Simulation summary

A complex of Zr on the Al site and Hf on the Al site (ZrAl–HfAl) in corundum (alumina) (charge +1, spin 1/2, about C3 symmetry, nucleus: Al with 6 O at 1.83 to 2.01 Å, 3.49 Å from the atom with the most spin, mean of 3 alike) was studied in HSE (remark: the isotropic part lacks core polarization), where its isotropic hyperfine parameter a for ²⁷Al equals 2.84 MHz and its b(²⁷Al) = (A_∥ − A_iso)/2 equals 0.46 MHz.
Within r2SCAN on HSE06 geometries, a complex of Mg on the Al site and C on the N site (MgAl–CN) in wurtzite aluminum nitride [P63mc] (charge -1, spin 1/2, about C3v symmetry, nucleus: Al with 4 N at 1.86 to 1.91 Å, 4.92 Å from the atom with the most spin, mean of 3 alike) (remark: the isotropic part lacks core polarization) is found to have an isotropic hyperfine parameter a for ²⁷Al of 2.14 MHz and a b(²⁷Al) = (A_∥ − A_iso)/2 of 0.51 MHz.